* intermetallic Sr2Cu [Fm-3m], constrained to the Sr2Rh lattice: DFT-PBEsol (remark: doubtful) electron-phonon coupling constant λ 0.925, electrons' mean free path at 300 K 2.501 nm